Computed values

Crystal	Space group	Functional	Bare intraband plasma frequency ħω_p [eV]	Lowest plasmon frequency [eV]	Localized surface plasmon resonance quality factor −ε_1/ε_2 at 633 nm	Total solar absorptance of an opaque surface [%]	T_lum (film thickness 10 nm) [%]	Average interband dielectric loss factor ε″ over the 800–2500 nm band
V6PdPt	Pm-3	r²SCAN	2.55	11.11	0.30	33	13	65